Within HISS, B1 Co1 [P6_3/mmc, no. 194] (at the lattice parameters of PtB) is found to have a magnetic moment per atom of 1.02 μ_B/atom.
Hf2Mn3Ir [R-3m] (-1% biaxial strain in the (11-20) plane) was studied in optPBE-vdW (remark: not the ground state), where its magnetic moment per atom equals 0.73 μ_B/atom.